According to SevenNet-l3i5 (machine-learned potential), GeSiC2 (space group R3m) (-3.6% biaxial strain in the (11-20) plane, other dimensions held) has an energy relative to the unstrained cell of 44.82 meV/atom and a mean in-plane stress, positive in tension of -18.31 GPa.